Computed values

Task: estimate the GGA-PBEsol result for Pt2IrNiSi4 in #6.
Answer: V/N 13.9 Å3/atom